When triclinic CoCu₅Pt₄ [P1̄] is calculated with MACE-MPA-0 (machine-learned potential), the G_VRH is 62.44 GPa, the E_Hill is 167.6 GPa, the Poisson's ratio (Hill) is 0.342, the longitudinal acoustic velocity (polycrystalline average) is 4.272 km s⁻¹, the speed of sound (shear waves, polycrystal) is 2.091 km s⁻¹ and the Debye temperature (elastic) is 294.0 K.
When tetragonal Bi₂BrClO₂ [P4mm] is calculated with rev-vdW-DF2 (remark: doubtful), the hole effective mass (harmonic mean over directions) is 1.521 m_e.